clean Si(100)-p(2×2) surface with asymmetric dimers, C atom (in CH3; bonded to 3 H, and to Si of the surface) of reacted AlHMe2 (split into CH4Al (on Si) and CH3 (on Si)), coverage = 0.85/nm2 | PBEsol ΔSCF on r²SCAN+rVV10 geometries (remark: its lab check passed, but had no case like this; other products may be lower) | C 1s binding energy (referenced to the vacuum level of the adsorbate-free surface, calibrated to one measured line): 288.86 eV
zinc-blende GaAs [F-43m], Ga on As's site, charge -1, spin 1/2, about C3v symmetry, nucleus: As with 4 Ga at 2.45 to 2.46 Å, 4.1 Å from the atom with the most spin, mean of 3 alike | PBEsol on HSE06 geometries (remark: the isotropic part lacks core polarization; in a test radical the isotropic part was over 25% off the all-electron value) | isotropic hyperfine coupling to arsenic-75: 30.7 MHz | ⁷⁵As dipolar hyperfine coupling A_dip (A∥ = A_iso + 2A_dip): 15.1 MHz
clean Mo(110), C atom (in C2H6N; bonded to 3 H and N; one of 2 alike) of the adsorbed product of the step Ta(NMe2)5 → Ta(NMe2)4* + NMe2*, coverage = 0.89/nm2 | r²SCAN ΔSCF on r²SCAN+rVV10 geometries (remark: not checked against measurements; the product may have lower forms) | ΔEB(C 1s) relative to C bound to 3 H and N in PDMAT vapor, vacuum-referenced by adding the adsorbate-free surface's work function: -0.34 eV | initial-state part of the C 1s shift (relative to C bonded to 3 H and N in gaseous Ta(NMe2)5, after adding the adsorbate-free surface's work function): 1.95 eV | final-state (screening) part of the C 1s shift (relative to C bonded to 3 H and N in gaseous Ta(NMe2)5, after adding the adsorbate-free surface's work function): -2.29 eV
monoclinic HfO2 [P21/c], arsenic substituting for oxygen, O sublattice position coordinated by 3 Hf atoms, mean separation 2.08 Å, total spin magnetization 1 μB (charge state 0), 0 μB (charge state -1) | HSE06 (remark: one charge is never the lowest (negative U); such barriers missed their lab check, and real ones can be far lower) | classical e⁻ capture barrier (CCD curve crossing, q_initial = 0): 0.45 eV | electron capture barrier from Marcus theory (initial charge state 0): 0.45 eV